First-principles data

Calculations on MgCuP(112̄0) surface [P6₃mc] (7.9 Å thick) with HSE12s yield a theoretical band gap of 1.73 eV.

With vdW-DF3-opt1, we obtain for the (100) surface of Cu2SiSe3 [Imm2] (11.7 Å film) a theoretical smallest direct gap of 0.404 eV.